First-principles data

Al1 In2 N4 Y1 (Pmm2, no. 25) by GGA-PBEsol → atomic volume 14.5 A^3/atom
Cd5 Co1 La1 (P4/mmm, no. 123) by PET-OMat-S (machine-learned potential) → atomic volume 24.0 A^3/atom